Compound; Symmetry; Functional; Result
C19H16FN3O; P-1, no. 2; r2SCAN+rVV10; "energy above hull 255 meV/atom; cohesive energy 5.13 eV/atom; density 1.44 g/cm³"
SrRuIrGa2; I-4m2; r²SCAN; "field gradient Vzz (Sr) -7.68 ×10²¹ V/m²; field gradient's asymmetry (Sr) 0.00; quadrupole coupling size (Sr) 56.6 MHz; highest NQR line (Sr) 9.44 MHz; field gradient Vzz (Ru) 5.07 ×10²¹ V/m²; field gradient's asymmetry (Ru) 0.00"
MgTiCu4Al2; P4/mmm, no. 123; r²SCAN; "plasma frequency 4.62 eV; rms Fermi velocity 6.55 ×10⁵ m/s; resistivity times mean free path 15.7 ×10⁻¹⁶ Ω m²; lowest plasma frequency 4.23 eV; highest plasma frequency 5.30 eV; resistivity times mean free path along best axis 11.3 ×10⁻¹⁶ Ω m²"
Ca2Sb3; Pnna; r2SCAN+rVV10; "electrons per atom (filled shells, Sb 5s) 1.8; band centre from the Fermi level (filled shells, Sb 5s) -9.19 eV; electrons per atom (filled shells, Sb 5p) 4.0; band centre from the Fermi level (filled shells, Sb 5p) -2.55 eV"
K3ZnNp2O9; P-3m1, no. 164; r²SCAN; volume 14 Å³ per atom
C8H24FeGe4N2S10; I-4, no. 82; r2SCAN+rVV10; "electrons per atom (filled shells, N 2p) 2.3; band centre from the valence band top (filled shells, N 2p) -8.13 eV; electrons per atom (filled shells, H 1s) 0.6; band centre from the valence band top (filled shells, H 1s) -6.95 eV; electrons per atom (filled shells, Fe 3d) 6.3; band centre from the valence band top (filled shells, Fe 3d) -3.10 eV"
Sr2Pd2Ge3; Cmcm, no. 63; r²SCAN; "permittivity at 633 nm (ε1) 3.5; permittivity at 633 nm (ε2) 11"
FeCoAs; P-62m; r²SCAN; "electrons per atom (filled shells, As 4p) 3.9; band centre from the Fermi level (filled shells, As 4p) -5.37 eV"